Relaxed structures from a DFT study of Al on Nb's site at the 1/2⟨111⟩ edge dislocation in Nb (Im-3m)

They can include metastable forms and reference structures, such as a clean host or a free molecule. Learned potentials proposed many of the starting structures, and made any amorphous part.

The defect in the dipole's cell (AlNb413), relaxed in PBEsol with the first 233 atoms held:
414
Lattice="32.6508 0 0 0.5205 27.8185 -2.6723 0 0 8.0168" pbc="T T T"
Nb 3.41 17.716 -1.375
Nb 6.192 17.789 -1.361
Nb 11.879 22.409 -1.353
Nb 14.924 26.809 -1.356
Nb 11.954 26.943 -1.353
Nb 9.033 27.004 -1.351
Nb 8.995 17.804 -1.336
Nb 11.789 17.762 -1.32
Nb 3.279 22.367 -1.34
Nb 6.155 22.422 -1.344
Nb 9.017 22.437 -1.348
Nb 3.171 26.859 -1.346
Nb 6.121 26.969 -1.348
Nb 3.302 5.685 -0.053
Nb 6.39 5.885 -0.086
Nb 30.233 0.993 -0.014
Nb 0.581 1.146 -0.026
Nb 15.481 1.141 0.003
Nb 3.584 1.307 -0.032
Nb 12.477 1.31 0.004
Nb 6.557 1.438 -0.029
Nb 9.505 1.443 -0.002
Nb 21.5 5.403 -0.008
Nb 24.36 5.384 -0.013
Nb 27.224 5.407 -0.016
Nb 18.624 5.462 0.002
Nb 30.104 5.469 -0.021
Nb 0.351 5.561 -0.037
Nb 15.724 5.557 0.021
Nb 12.765 5.692 0.037
Nb 16.091 10.279 -0.03
Nb 32.67 10.267 0.012
Nb 2.693 10.448 0
Nb 13.425 10.468 -0.014
Nb 5.356 10.669 -0.003
Nb 10.761 10.688 -0.009
Nb 8.059 10.792 -0.005
Nb 2.559 15.285 -0.034
Nb 13.566 15.306 0.016
Nb 5.293 15.411 -0.029
Nb 10.831 15.423 0.014
Nb 8.061 15.461 -0.008
Nb 5.227 20.105 -0.019
Nb 8.063 20.132 -0.009
Nb 10.899 20.116 -0.001
Nb 2.25 24.59 0.007
Nb 13.863 24.626 -0.031
Nb 5.172 24.683 -0.001
Nb 8.065 24.728 -0.011
Nb 10.952 24.707 -0.021
Nb 9.659 5.895 0.06
Nb 4.67 8.166 1.25
Nb 7.227 8.385 1.241
Nb 20.5 3.145 1.339
Nb 23.394 3.094 1.328
Nb 26.281 3.11 1.319
Nb 17.57 3.249 1.349
Nb 29.187 3.184 1.31
Nb 32.135 3.3 1.299
Nb 2.482 3.455 1.286
Nb 5.515 3.633 1.29
Nb 8.533 3.694 1.328
Nb 20.587 7.726 1.312
Nb 23.418 7.691 1.316
Nb 26.255 7.699 1.328
Nb 29.085 7.746 1.334
Nb 17.778 7.8 1.318
Nb 31.895 7.833 1.331
Nb 15.009 7.916 1.344
Nb 2.006 7.959 1.305
Nb 1.711 12.812 1.332
Nb 4.395 12.996 1.317
Nb 12.624 12.958 1.338
Nb 7.131 13.103 1.322
Nb 9.905 13.091 1.343
Nb 4.333 17.747 1.3
Nb 7.125 17.8 1.319
Nb 9.928 17.796 1.343
Nb 4.239 22.39 1.33
Nb 7.11 22.431 1.327
Nb 9.97 22.432 1.323
Nb 12.837 22.391 1.317
Nb 1.178 26.762 1.334
Nb 4.16 26.903 1.324
Nb 12.938 26.906 1.319
Nb 7.095 26.991 1.324
Nb 10.002 26.994 1.32
Nb 14.587 3.4 1.363
Nb 11.556 3.588 1.361
Nb 12.324 8.103 1.392
Nb 9.76 8.363 1.449
Nb 12.713 17.734 1.354
Nb 1.583 1.199 2.643
Nb 4.579 1.356 2.639
Nb 7.54 1.46 2.65
Nb 31.067 5.497 2.647
Nb 1.327 5.598 2.631
Nb 4.307 5.744 2.611
Nb 7.445 5.911 2.619
Nb 16.988 10.227 2.637
Nb 3.465 15.334 2.638
Nb 6.213 15.436 2.649
Nb 3.344 20.066 2.65
Nb 11.918 24.685 2.648
Nb 31.23 1.042 2.654
Nb 16.484 1.085 2.673
Nb 13.477 1.254 2.675
Nb 10.491 1.409 2.674
Nb 19.585 5.438 2.669
Nb 22.454 5.392 2.662
Nb 25.314 5.388 2.658
Nb 28.182 5.424 2.655
Nb 16.697 5.521 2.687
Nb 13.761 5.641 2.702
Nb 10.708 5.841 2.738
Nb 0.913 10.322 2.68
Nb 14.311 10.4 2.653
Nb 3.578 10.52 2.668
Nb 11.655 10.622 2.663
Nb 6.257 10.727 2.669
Nb 8.96 10.781 2.669
Nb 11.748 15.392 2.689
Nb 8.987 15.458 2.673
Nb 6.172 20.118 2.656
Nb 9.008 20.131 2.667
Nb 11.842 20.102 2.672
Nb 3.228 24.626 2.676
Nb 6.139 24.705 2.668
Nb 9.026 24.729 2.659
Nb 5.519 8.267 3.889
Nb 21.468 3.121 4.008
Nb 24.356 3.092 3.997
Nb 27.246 3.13 3.988
Nb 18.552 3.208 4.018
Nb 30.165 3.218 3.98
Nb 0.478 3.348 3.967
Nb 15.587 3.345 4.031
Nb 3.492 3.516 3.958
Nb 12.568 3.525 4.036
Nb 6.523 3.672 3.973
Nb 9.539 3.677 4.014
Nb 21.529 7.71 3.985
Nb 24.364 7.689 3.992
Nb 27.2 7.711 4.003
Nb 18.711 7.77 3.987
Nb 30.025 7.771 4.008
Nb 0.172 7.871 3.996
Nb 15.926 7.873 4.006
Nb 2.905 8.016 3.965
Nb 13.208 8.029 4.043
Nb 8.07 8.384 3.988
Nb 2.602 12.876 4
Nb 13.518 12.897 4.004
Nb 5.299 13.046 3.986
Nb 8.057 13.111 4.001
Nb 10.819 13.059 4.019
Nb 5.261 17.772 3.977
Nb 8.06 17.805 4
Nb 10.86 17.782 4.021
Nb 5.198 22.408 4.001
Nb 8.063 22.436 3.999
Nb 10.923 22.423 3.994
Nb 2.176 26.812 4.002
Nb 5.144 26.94 3.997
Nb 13.928 26.86 3.991
Nb 8.065 27.003 3.995
Nb 10.976 26.972 3.992
Nb 10.613 8.295 4.126
Nb 17.484 1.03 5.343
Nb 32.231 1.093 5.322
Nb 14.479 1.197 5.348
Nb 2.585 1.254 5.315
Nb 5.571 1.402 5.312
Nb 11.483 1.362 5.349
Nb 8.523 1.462 5.334
Nb 20.543 5.418 5.339
Nb 23.407 5.386 5.333
Nb 26.268 5.395 5.329
Nb 29.142 5.445 5.326
Nb 32.032 5.528 5.313
Nb 2.31 5.639 5.299
Nb 5.342 5.82 5.266
Nb 15.199 10.337 5.321
Nb 1.804 10.383 5.349
Nb 12.541 10.544 5.335
Nb 4.464 10.599 5.34
Nb 9.86 10.743 5.339
Nb 7.158 10.771 5.339
Nb 4.376 15.377 5.312
Nb 7.136 15.454 5.328
Nb 4.285 20.088 5.324
Nb 7.117 20.128 5.332
Nb 9.954 20.126 5.343
Nb 12.782 20.083 5.344
Nb 4.203 24.656 5.346
Nb 7.102 24.72 5.337
Nb 9.988 24.722 5.328
Nb 12.888 24.658 5.317
Nb 17.661 5.49 5.352
Nb 14.746 5.596 5.37
Nb 11.752 5.76 5.393
Nb 8.58 5.912 5.356
Nb 31.768 10.217 5.36
Nb 9.91 15.445 5.353
Nb 12.66 15.353 5.362
Nb 31.147 3.257 6.648
Nb 1.477 3.4 6.634
Nb 4.504 3.579 6.631
Nb 3.794 8.084 6.621
Nb 6.368 8.347 6.551
Nb 22.432 3.104 6.676
Nb 25.318 3.097 6.667
Nb 19.529 3.174 6.687
Nb 28.215 3.155 6.657
Nb 16.581 3.294 6.699
Nb 13.58 3.459 6.709
Nb 10.547 3.64 6.699
Nb 7.53 3.692 6.659
Nb 19.647 7.746 6.658
Nb 22.473 7.699 6.658
Nb 25.31 7.691 6.669
Nb 28.143 7.726 6.677
Nb 16.848 7.834 6.669
Nb 30.961 7.8 6.679
Nb 1.093 7.912 6.66
Nb 14.101 7.968 6.701
Nb 8.903 8.386 6.742
Nb 14.409 12.833 6.669
Nb 3.497 12.938 6.667
Nb 11.725 13.014 6.689
Nb 6.211 13.083 6.66
Nb 8.982 13.107 6.681
Nb 11.458 8.194 6.768
Nb 25.287 17.053 -1.359
Nb 27.98 17.226 -1.358
Nb 30.638 17.415 -1.37
Nb 0.67 17.583 -1.377
Nb 23.825 21.826 -1.366
Nb 20.627 22.099 -1.4
Nb 17.653 22.245 -1.382
Nb 14.754 22.341 -1.361
Nb 20.94 26.467 -1.367
Nb 17.933 26.645 -1.363
Nb 22.579 17.128 -1.338
Nb 19.92 17.315 -1.344
Nb 17.248 17.5 -1.332
Nb 14.545 17.655 -1.317
Nb 27.131 21.998 -1.292
Nb 30.135 22.173 -1.322
Nb 33.045 22.284 -1.333
Nb 23.896 26.34 -1.349
Nb 26.83 26.394 -1.324
Nb 29.817 26.553 -1.324
Nb 32.828 26.713 -1.334
Nb 21.803 19.608 -0.141
Nb 19.828 24.322 -0.051
Nb 24.352 0.809 -0.008
Nb 21.445 0.851 -0.006
Nb 27.265 0.865 -0.008
Nb 18.486 0.979 -0.004
Nb 21.573 10.048 -0.037
Nb 24.371 10.019 -0.018
Nb 27.171 10.043 0.004
Nb 18.807 10.141 -0.04
Nb 29.943 10.133 0.014
Nb 24.378 14.721 -0.019
Nb 21.631 14.798 -0.028
Nb 27.13 14.784 -0.006
Nb 29.832 14.928 -0.017
Nb 18.936 14.95 -0.013
Nb 16.261 15.134 0.003
Nb 32.511 15.11 -0.027
Al 24.387 19.32 -0.025
Nb 19.206 19.821 -0.038
Nb 29.567 19.791 0.01
Nb 32.258 19.93 -0.018
Nb 2.409 20.037 -0.025
Nb 16.513 19.958 -0.01
Nb 13.715 20.059 0.001
Nb 22.873 24.111 -0.044
Nb 25.881 24.097 0.021
Nb 28.924 24.289 0.028
Nb 16.816 24.502 -0.043
Nb 31.938 24.464 0.02
Nb 26.973 19.582 0.112
Nb 20.692 12.447 1.298
Nb 23.45 12.369 1.307
Nb 26.221 12.385 1.332
Nb 28.972 12.476 1.341
Nb 17.98 12.59 1.305
Nb 31.681 12.631 1.34
Nb 15.302 12.771 1.318
Nb 23.478 17.063 1.324
Nb 26.189 17.113 1.303
Nb 20.789 17.25 1.324
Nb 28.853 17.289 1.312
Nb 18.136 17.44 1.341
Nb 31.528 17.473 1.303
Nb 1.579 17.632 1.293
Nb 24.911 21.824 1.327
Nb 21.619 22.021 1.263
Nb 18.623 22.204 1.294
Nb 1.358 22.311 1.335
Nb 15.718 22.315 1.307
Nb 24.868 26.336 1.332
Nb 21.93 26.414 1.308
Nb 18.937 26.589 1.307
Nb 30.819 26.606 1.344
Nb 15.924 26.758 1.313
Nb 15.455 17.609 1.351
Nb 28.124 22.069 1.374
Nb 31.105 22.214 1.355
Nb 27.819 26.442 1.351
Nb 22.718 19.507 2.452
Nb 22.503 10.033 2.64
Nb 19.721 10.1 2.632
Nb 0.757 15.17 2.642
Nb 20.127 19.751 2.613
Nb 0.543 19.969 2.648
Nb 20.847 24.246 2.626
Nb 17.817 24.444 2.625
Nb 14.841 24.591 2.639
Nb 22.418 0.824 2.667
Nb 25.318 0.815 2.663
Nb 19.479 0.929 2.666
Nb 28.247 0.903 2.662
Nb 25.305 10.018 2.662
Nb 28.099 10.066 2.681
Nb 30.859 10.172 2.687
Nb 22.53 14.725 2.655
Nb 25.298 14.731 2.656
Nb 28.04 14.812 2.665
Nb 19.827 14.892 2.654
Nb 30.725 14.991 2.651
Nb 17.15 15.072 2.671
Nb 14.468 15.253 2.684
Nb 25.243 19.42 2.726
Nb 27.782 19.642 2.731
Nb 30.442 19.841 2.678
Nb 17.416 19.923 2.662
Nb 14.651 20.029 2.672
Nb 23.879 24.095 2.653
Nb 26.89 24.159 2.691
Nb 29.929 24.351 2.7
Nb 32.93 24.509 2.686
Nb 22.73 21.919 3.936
Nb 21.609 12.409 3.972
Nb 24.374 12.361 3.99
Nb 27.142 12.401 4.009
Nb 18.879 12.538 3.974
Nb 29.88 12.523 4.014
Nb 16.192 12.709 3.986
Nb 32.576 12.69 4.01
Nb 24.382 17.035 3.99
Nb 21.703 17.18 3.991
Nb 27.065 17.161 3.991
Nb 19.03 17.381 4.006
Nb 29.743 17.354 3.981
Nb 32.421 17.532 3.97
Nb 16.355 17.558 4.021
Nb 2.491 17.676 3.967
Nb 13.633 17.696 4.027
Nb 26.015 21.902 4.049
Nb 19.625 22.148 3.962
Nb 29.129 22.118 4.028
Nb 32.081 22.248 4.014
Nb 2.319 22.342 4.005
Nb 16.679 22.28 3.975
Nb 13.795 22.369 3.987
Nb 22.913 26.369 3.987
Nb 25.851 26.356 4.013
Nb 19.937 26.531 3.977
Nb 28.818 26.499 4.023
Nb 16.928 26.702 3.983
Nb 31.824 26.66 4.014
Nb 23.537 19.425 5.239
Nb 23.386 0.813 5.337
Nb 26.288 0.837 5.335
Nb 20.465 0.886 5.337
Nb 29.236 0.947 5.333
Nb 23.437 10.02 5.319
Nb 26.24 10.03 5.342
Nb 20.646 10.071 5.305
Nb 17.894 10.181 5.307
Nb 23.458 14.734 5.323
Nb 26.229 14.715 5.325
Nb 20.723 14.829 5.318
Nb 28.938 14.872 5.331
Nb 18.044 15.014 5.338
Nb 31.62 15.048 5.319
Nb 1.655 15.231 5.313
Nb 20.999 19.675 5.259
Nb 18.331 19.871 5.311
Nb 31.355 19.895 5.327
Nb 1.47 20.005 5.319
Nb 15.578 19.997 5.343
Nb 24.874 24.088 5.341
Nb 21.863 24.181 5.302
Nb 18.823 24.387 5.292
Nb 15.827 24.547 5.306
Nb 29.026 10.093 5.357
Nb 15.365 15.194 5.352
Nb 28.647 19.72 5.377
Nb 27.905 24.217 5.369
Nb 30.937 24.407 5.368
Nb 1.268 24.553 5.353
Nb 26.058 19.489 5.527
Nb 22.529 12.39 6.648
Nb 19.784 12.489 6.645
Nb 25.298 12.366 6.672
Nb 28.06 12.436 6.686
Nb 17.084 12.649 6.653
Nb 30.782 12.573 6.686
Nb 0.817 12.752 6.68

The defect in the dipole's cell (AlNb413), relaxed in PBEsol with the first 234 atoms held:
414
Lattice="32.6508 0 0 0.5205 27.8185 -2.6723 0 0 8.0168" pbc="T T T"
Nb 6.192 17.789 -1.361
Nb 11.879 22.409 -1.353
Nb 14.924 26.809 -1.356
Nb 11.954 26.943 -1.353
Nb 9.033 27.004 -1.351
Nb 8.995 17.804 -1.336
Nb 11.789 17.762 -1.32
Nb 6.155 22.422 -1.344
Nb 9.017 22.437 -1.348
Nb 3.171 26.859 -1.346
Nb 6.121 26.969 -1.348
Nb 3.302 5.685 -0.053
Nb 6.39 5.885 -0.086
Nb 18.482 0.978 -0.004
Nb 0.581 1.146 -0.026
Nb 15.481 1.141 0.003
Nb 3.584 1.307 -0.032
Nb 12.477 1.31 0.004
Nb 6.557 1.438 -0.029
Nb 9.505 1.443 -0.002
Nb 21.5 5.403 -0.008
Nb 24.36 5.384 -0.013
Nb 27.224 5.407 -0.016
Nb 18.624 5.462 0.002
Nb 30.104 5.469 -0.021
Nb 0.351 5.561 -0.037
Nb 15.724 5.557 0.021
Nb 12.765 5.692 0.037
Nb 16.091 10.279 -0.03
Nb 32.67 10.267 0.012
Nb 2.693 10.448 0
Nb 13.425 10.468 -0.014
Nb 5.356 10.669 -0.003
Nb 10.761 10.688 -0.009
Nb 8.059 10.792 -0.005
Nb 13.566 15.306 0.016
Nb 5.293 15.411 -0.029
Nb 10.831 15.423 0.014
Nb 8.061 15.461 -0.008
Nb 5.227 20.105 -0.019
Nb 8.063 20.132 -0.009
Nb 10.899 20.116 -0.001
Nb 13.72 20.061 -0.001
Nb 13.863 24.626 -0.031
Nb 5.172 24.683 -0.001
Nb 8.065 24.728 -0.011
Nb 10.952 24.707 -0.021
Nb 9.659 5.895 0.06
Nb 4.67 8.166 1.25
Nb 7.227 8.385 1.241
Nb 20.5 3.145 1.339
Nb 23.394 3.094 1.328
Nb 26.281 3.11 1.319
Nb 17.57 3.249 1.349
Nb 29.187 3.184 1.31
Nb 32.135 3.3 1.299
Nb 2.482 3.455 1.286
Nb 5.515 3.633 1.29
Nb 8.533 3.694 1.328
Nb 20.587 7.726 1.312
Nb 23.418 7.691 1.316
Nb 26.255 7.699 1.328
Nb 29.085 7.746 1.334
Nb 17.778 7.8 1.318
Nb 31.895 7.833 1.331
Nb 15.009 7.916 1.344
Nb 2.006 7.959 1.305
Nb 15.299 12.77 1.318
Nb 4.395 12.996 1.317
Nb 12.624 12.958 1.338
Nb 7.131 13.103 1.322
Nb 9.905 13.091 1.343
Nb 4.333 17.747 1.3
Nb 7.125 17.8 1.319
Nb 9.928 17.796 1.343
Nb 4.239 22.39 1.33
Nb 7.11 22.431 1.327
Nb 9.97 22.432 1.323
Nb 12.837 22.391 1.317
Nb 1.178 26.762 1.334
Nb 15.924 26.755 1.314
Nb 4.16 26.903 1.324
Nb 12.938 26.906 1.319
Nb 7.095 26.991 1.324
Nb 10.002 26.994 1.32
Nb 14.587 3.4 1.363
Nb 11.556 3.588 1.361
Nb 12.324 8.103 1.392
Nb 9.76 8.363 1.449
Nb 12.713 17.734 1.354
Nb 1.583 1.199 2.643
Nb 4.579 1.356 2.639
Nb 7.54 1.46 2.65
Nb 31.067 5.497 2.647
Nb 1.327 5.598 2.631
Nb 4.307 5.744 2.611
Nb 7.445 5.911 2.619
Nb 16.988 10.227 2.637
Nb 3.465 15.334 2.638
Nb 6.213 15.436 2.649
Nb 14.843 24.587 2.638
Nb 11.918 24.685 2.648
Nb 31.23 1.042 2.654
Nb 16.484 1.085 2.673
Nb 13.477 1.254 2.675
Nb 10.491 1.409 2.674
Nb 19.585 5.438 2.669
Nb 22.454 5.392 2.662
Nb 25.314 5.388 2.658
Nb 28.182 5.424 2.655
Nb 16.697 5.521 2.687
Nb 13.761 5.641 2.702
Nb 10.708 5.841 2.738
Nb 0.913 10.322 2.68
Nb 14.311 10.4 2.653
Nb 3.578 10.52 2.668
Nb 11.655 10.622 2.663
Nb 6.257 10.727 2.669
Nb 8.96 10.781 2.669
Nb 14.467 15.253 2.684
Nb 11.748 15.392 2.689
Nb 8.987 15.458 2.673
Nb 6.172 20.118 2.656
Nb 9.008 20.131 2.667
Nb 11.842 20.102 2.672
Nb 3.228 24.626 2.676
Nb 6.139 24.705 2.668
Nb 9.026 24.729 2.659
Nb 5.519 8.267 3.889
Nb 21.468 3.121 4.008
Nb 24.356 3.092 3.997
Nb 27.246 3.13 3.988
Nb 18.552 3.208 4.018
Nb 30.165 3.218 3.98
Nb 0.478 3.348 3.967
Nb 15.587 3.345 4.031
Nb 3.492 3.516 3.958
Nb 12.568 3.525 4.036
Nb 6.523 3.672 3.973
Nb 9.539 3.677 4.014
Nb 21.529 7.71 3.985
Nb 24.364 7.689 3.992
Nb 27.2 7.711 4.003
Nb 18.711 7.77 3.987
Nb 30.025 7.771 4.008
Nb 0.172 7.871 3.996
Nb 15.926 7.873 4.006
Nb 2.905 8.016 3.965
Nb 13.208 8.029 4.043
Nb 8.07 8.384 3.988
Nb 2.602 12.876 4
Nb 13.518 12.897 4.004
Nb 5.299 13.046 3.986
Nb 8.057 13.111 4.001
Nb 10.819 13.059 4.019
Nb 13.632 17.699 4.026
Nb 5.261 17.772 3.977
Nb 8.06 17.805 4
Nb 10.86 17.782 4.021
Nb 5.198 22.408 4.001
Nb 8.063 22.436 3.999
Nb 10.923 22.423 3.994
Nb 13.797 22.369 3.985
Nb 2.176 26.812 4.002
Nb 5.144 26.94 3.997
Nb 13.928 26.86 3.991
Nb 8.065 27.003 3.995
Nb 10.976 26.972 3.992
Nb 10.613 8.295 4.126
Nb 17.484 1.03 5.343
Nb 32.231 1.093 5.322
Nb 14.479 1.197 5.348
Nb 2.585 1.254 5.315
Nb 5.571 1.402 5.312
Nb 11.483 1.362 5.349
Nb 8.523 1.462 5.334
Nb 20.543 5.418 5.339
Nb 23.407 5.386 5.333
Nb 26.268 5.395 5.329
Nb 29.142 5.445 5.326
Nb 32.032 5.528 5.313
Nb 2.31 5.639 5.299
Nb 5.342 5.82 5.266
Nb 17.893 10.18 5.306
Nb 15.199 10.337 5.321
Nb 1.804 10.383 5.349
Nb 12.541 10.544 5.335
Nb 4.464 10.599 5.34
Nb 9.86 10.743 5.339
Nb 7.158 10.771 5.339
Nb 4.376 15.377 5.312
Nb 7.136 15.454 5.328
Nb 4.285 20.088 5.324
Nb 7.117 20.128 5.332
Nb 9.954 20.126 5.343
Nb 12.782 20.083 5.344
Nb 4.203 24.656 5.346
Nb 7.102 24.72 5.337
Nb 9.988 24.722 5.328
Nb 12.888 24.658 5.317
Nb 17.661 5.49 5.352
Nb 14.746 5.596 5.37
Nb 11.752 5.76 5.393
Nb 8.58 5.912 5.356
Nb 9.91 15.445 5.353
Nb 12.66 15.353 5.362
Nb 31.147 3.257 6.648
Nb 1.477 3.4 6.634
Nb 4.504 3.579 6.631
Nb 3.794 8.084 6.621
Nb 6.368 8.347 6.551
Nb 22.432 3.104 6.676
Nb 25.318 3.097 6.667
Nb 19.529 3.174 6.687
Nb 28.215 3.155 6.657
Nb 16.581 3.294 6.699
Nb 13.58 3.459 6.709
Nb 10.547 3.64 6.699
Nb 7.53 3.692 6.659
Nb 19.647 7.746 6.658
Nb 22.473 7.699 6.658
Nb 25.31 7.691 6.669
Nb 28.143 7.726 6.677
Nb 16.848 7.834 6.669
Nb 30.961 7.8 6.679
Nb 1.093 7.912 6.66
Nb 14.101 7.968 6.701
Nb 8.903 8.386 6.742
Nb 14.409 12.833 6.669
Nb 3.497 12.938 6.667
Nb 11.725 13.014 6.689
Nb 6.211 13.083 6.66
Nb 8.982 13.107 6.681
Nb 11.458 8.194 6.768
Nb 22.613 17.14 -1.356
Nb 27.973 17.205 -1.351
Nb 30.645 17.41 -1.365
Nb 0.677 17.582 -1.377
Nb 3.411 17.714 -1.377
Nb 23.734 21.893 -1.392
Nb 20.607 22.098 -1.39
Nb 17.647 22.24 -1.374
Nb 14.756 22.34 -1.362
Nb 23.896 26.35 -1.359
Nb 20.929 26.484 -1.37
Nb 17.925 26.649 -1.363
Nb 25.293 17.044 -1.346
Nb 19.927 17.32 -1.345
Nb 17.256 17.505 -1.329
Nb 14.549 17.656 -1.32
Nb 27.016 21.939 -1.286
Nb 30.105 22.163 -1.318
Nb 33.047 22.286 -1.333
Nb 3.28 22.37 -1.342
Nb 26.835 26.38 -1.333
Nb 29.811 26.544 -1.325
Nb 32.821 26.71 -1.335
Nb 24.411 19.435 -0.051
Nb 21.87 19.597 -0.115
Nb 19.817 24.333 -0.054
Nb 24.358 0.809 -0.012
Nb 21.446 0.856 -0.01
Nb 27.267 0.861 -0.013
Nb 30.228 0.99 -0.016
Nb 21.572 10.049 -0.035
Nb 24.369 10.016 -0.016
Nb 27.17 10.045 0.005
Nb 18.806 10.14 -0.039
Nb 29.945 10.127 0.015
Nb 24.377 14.73 -0.013
Nb 27.141 14.742 -0.012
Nb 21.63 14.79 -0.026
Nb 29.84 14.922 -0.014
Nb 18.941 14.957 -0.011
Nb 16.262 15.136 0.003
Nb 32.518 15.105 -0.026
Nb 2.559 15.283 -0.033
Nb 19.239 19.816 -0.045
Nb 29.554 19.778 0.023
Nb 32.28 19.939 -0.022
Nb 2.408 20.039 -0.027
Nb 16.507 19.956 -0.008
Nb 22.856 24.146 -0.038
Nb 25.867 24.106 0.002
Nb 28.898 24.263 0.025
Nb 16.813 24.499 -0.043
Nb 31.925 24.455 0.02
Nb 2.249 24.593 0.005
Nb 26.949 19.531 0.188
Nb 23.447 12.377 1.313
Nb 26.218 12.379 1.338
Nb 20.693 12.452 1.302
Nb 28.971 12.471 1.346
Nb 17.98 12.593 1.305
Nb 31.681 12.626 1.341
Nb 1.71 12.811 1.333
Nb 23.485 17.099 1.333
Nb 26.197 17.082 1.316
Nb 20.818 17.253 1.325
Nb 28.884 17.28 1.318
Nb 18.148 17.443 1.337
Nb 31.541 17.469 1.301
Nb 1.582 17.631 1.294
Nb 24.869 21.837 1.345
Nb 21.628 22.038 1.259
Nb 18.629 22.201 1.286
Nb 31.105 22.214 1.348
Nb 1.357 22.319 1.336
Nb 15.717 22.307 1.306
Nb 24.879 26.338 1.323
Nb 21.928 26.428 1.302
Nb 27.819 26.429 1.345
Nb 18.931 26.592 1.307
Nb 30.813 26.601 1.344
Nb 15.456 17.609 1.352
Nb 28.115 22.041 1.383
Nb 22.694 19.551 2.515
Nb 22.501 10.032 2.642
Nb 19.724 10.106 2.633
Nb 22.542 14.769 2.649
Nb 0.759 15.167 2.643
Nb 20.115 19.761 2.622
Nb 3.348 20.066 2.647
Nb 23.861 24.095 2.633
Nb 20.823 24.27 2.619
Nb 17.805 24.452 2.624
Nb 22.422 0.829 2.663
Nb 25.324 0.818 2.659
Nb 19.477 0.933 2.665
Nb 28.247 0.898 2.661
Nb 25.303 10.022 2.664
Nb 28.098 10.065 2.682
Nb 30.858 10.173 2.688
Nb 25.296 14.726 2.663
Nb 28.039 14.821 2.67
Nb 19.835 14.897 2.656
Nb 30.731 14.983 2.655
Nb 17.156 15.077 2.67
Al 25.286 19.33 2.693
Nb 30.482 19.845 2.677
Nb 17.439 19.914 2.656
Nb 0.539 19.971 2.652
Nb 14.65 20.029 2.671
Nb 26.869 24.122 2.697
Nb 29.918 24.339 2.699
Nb 32.925 24.51 2.688
Nb 27.868 19.641 2.774
Nb 22.611 21.978 3.935
Nb 21.606 12.417 3.975
Nb 24.37 12.364 3.99
Nb 27.138 12.405 4.013
Nb 18.88 12.539 3.975
Nb 29.879 12.518 4.017
Nb 16.193 12.711 3.986
Nb 32.576 12.688 4.011
Nb 24.39 17.048 3.998
Nb 21.695 17.197 3.994
Nb 27.094 17.15 3.978
Nb 29.754 17.347 3.985
Nb 19.035 17.383 4.009
Nb 32.434 17.527 3.974
Nb 16.361 17.559 4.018
Nb 2.495 17.675 3.965
Nb 25.933 21.831 4.033
Nb 29.11 22.118 4.043
Nb 19.598 22.159 3.96
Nb 2.32 22.344 4.005
Nb 16.683 22.278 3.973
Nb 32.076 22.254 4.024
Nb 25.851 26.346 4.004
Nb 22.916 26.382 3.977
Nb 19.932 26.539 3.976
Nb 28.809 26.481 4.019
Nb 16.922 26.705 3.983
Nb 31.816 26.656 4.013
Nb 23.612 19.477 5.133
Nb 23.392 0.811 5.335
Nb 26.293 0.832 5.331
Nb 20.464 0.892 5.336
Nb 29.234 0.941 5.331
Nb 23.433 10.024 5.32
Nb 26.236 10.027 5.343
Nb 20.643 10.071 5.306
Nb 23.445 14.709 5.336
Nb 26.216 14.745 5.337
Nb 20.73 14.843 5.324
Nb 28.945 14.855 5.338
Nb 18.046 15.015 5.339
Nb 31.623 15.047 5.322
Nb 1.658 15.227 5.313
Nb 21.028 19.686 5.262
Nb 18.336 19.875 5.324
Nb 31.359 19.891 5.344
Nb 1.477 20.008 5.318
Nb 15.585 19.994 5.34
Nb 24.869 24.089 5.33
Nb 21.84 24.2 5.297
Nb 18.808 24.393 5.293
Nb 15.823 24.548 5.307
Nb 29.022 10.093 5.358
Nb 31.767 10.216 5.359
Nb 15.367 15.198 5.351
Nb 26.13 19.432 5.444
Nb 28.671 19.707 5.391
Nb 27.884 24.196 5.367
Nb 30.921 24.4 5.37
Nb 1.263 24.553 5.355
Nb 19.784 12.493 6.646
Nb 22.526 12.387 6.652
Nb 25.295 12.365 6.673
Nb 28.056 12.429 6.689
Nb 30.783 12.571 6.688
Nb 0.819 12.749 6.681
Nb 17.085 12.651 6.654
